Formula	Symmetry	System	Method	Refractive index n at 1550 nm from the HSE06 band structure (below the direct band gap)	HSE06 birefringence at 1550 nm (if below the direct band gap)
MgHgSi2P4	I-4	wavelength: 1550	HSE06 with independent particles, at 1550 nm	2.98	0.057